First-principles data

According to RPBE, interstitial C (Cᵢ) diffusion in Co (Fm-3m, cubic) (ferromagnetic, highest transition state on the 3D diffusion path, C with 6 Co neighbors) has an energy ħω of the lower of the two C modes transverse to the diffusion path (frozen lattice) of 34 meV and an energy ħω of the higher of the two C modes transverse to the diffusion path (frozen lattice) of 120 meV.